Simulation summary

## MgSn5O6 (P3m1, No. 156)
PBE results
remark: doubtful
mean electron effective mass: 0.73 electron masses

## antiperovskite Ca3NSb, in the unit cell of Ca3NBi
PBEsol results
mean electron effective mass: 0.15 electron masses

## CdZnS2 (P3m1, No. 156), +1% equibiaxial strain in (0001)
LDA results
mean electron effective mass: 0.12 electron masses

## ZnSiO3 (Pbcm)
r2SCAN results
mean electron effective mass: 0.47 electron masses

## monoclinic HfO2 (P21/c, No. 14)
PBE results
mean electron effective mass: 1.46 electron masses

## ScAlGa2O6 (R3)
PBEsol results
mean electron effective mass: 0.37 electron masses

## Mg3ZnO4 (Imm2, No. 44)
PBE results
mean electron effective mass: 0.31 electron masses

## BaSrTi2O6 (Fm-3m, No. 225), -1.2% equibiaxial strain in (001)
PBEsol results
mean electron effective mass: 0.55 electron masses

## Ge2Bi2Te5 (Cm, No. 8)
PBEsol results
mean electron effective mass: 0.16 electron masses

## In2GaAlO6 (R3), at 4 GPa
PBEsol results
mean electron effective mass: 0.23 electron masses

## Sc2AlN3 (R3, No. 146)
PBEsol results
mean electron effective mass: 0.59 electron masses

## CaFCl (P63/mmc, No. 194), ε = +1.5% along [1-100], all other strain components zero
PBE results
mean electron effective mass: 0.55 electron masses

## GeSi2N4 (Imma, No. 74)
r²SCAN+rVV10 results
mean electron effective mass: 0.32 electron masses

## cubic CsPbBr3, +3% shear deformation between [110] and [001]
PBEsol results
remark: doubtful: the result may have an error that comes from the set-up or the analysis
mean electron effective mass: 0.21 electron masses

## 21R-SiC (R3m), +1.5% uniaxial strain along [0001], other dimensions held
PBEsol results
mean electron effective mass: 0.51 electron masses
measured: unstrained SiC (α, wurtzite, P63mc): electron mass = 0.6 m_e

## LuNbO4 (P-4m2, No. 115)
PBEsol results
remark: doubtful
mean electron effective mass: 0.58 electron masses

## α-NaOH
SCAN results
mean electron effective mass: 0.50 electron masses

## WMo3S5Se3 (Cm), +0.8% biaxial strain in the (100) plane
GFN1-xTB (tight binding) results
mean electron effective mass: 0.90 electron masses

## ferroelectric NaNO2, uniaxially strained by -1% along [010]
SCAN results
mean electron effective mass: 2.91 electron masses

## Ba2MgTe3 (P-6, No. 174)
PBE results
mean electron effective mass: 0.33 electron masses

## Li3PS4 (I-42m), +1.5% biaxial strain in the (110) plane, other dimensions held
PBE+D3(BJ) results
remark: doubtful
mean electron effective mass: 1.15 electron masses

## SrCaC2O6 (Pmc21)
r2SCAN results
mean electron effective mass: 1.02 electron masses

## SnSi5Ge6 (Pm), -0.8% uniaxial strain along [100]
PBE results
remark: doubtful
mean electron effective mass: 0.14 electron masses

## α-TeO2 (P41212, No. 92)
r²SCAN+D3(BJ) results
mean electron effective mass: 1.00 electron masses

## ZnSnO3 (R32, No. 155), -3.6% equibiaxial strain in (0001)
PBE results
mean electron effective mass: 0.19 electron masses

## HfS3 (P21/m), +4.5% biaxial strain in the (001) plane
r²SCAN+rVV10 results
mean electron effective mass: 0.64 electron masses

## Pb2ZnSTe2 (P3m1, No. 156)
LDA results
mean electron effective mass: 0.20 electron masses

## Mg3CdO4 (Pm-3m, No. 221), in the unit cell of Mg3NiO4
LAK results
mean electron effective mass: 0.34 electron masses

## Tl2Y2S3O (Pm)
r²SCAN+rVV10 results
mean electron effective mass: 0.63 electron masses

## Sn2GeSiN4 (Pmc21, No. 26)
revTPSS results
mean electron effective mass: 0.27 electron masses

## CdZnTe2 (Cm, No. 8), +1.5% equibiaxial strain in (001)
r2SCAN results
mean electron effective mass: 0.10 electron masses

## ZrHf3O8 (P-4m2, No. 115)
rSCAN results
mean electron effective mass: 0.77 electron masses